Formula & Space group & System & Method & Remark & Average distance between independent, thermally generated kinks as estimated at 25 °C [nm] \\
\hline
Ru & P63/mmc & kink in the close-packed steps (A and B in turn) on the (0001) surface, unreconstructed, from the vicinal (-1 4 -3 25) surface with kinks 9.4 Å apart and terraces 8.3 Å wide, mean of the A and B steps & LDA on rescaled PBEsol geometries & the same calculation in r2SCAN+rVV10 missed its lab check & 70000 \\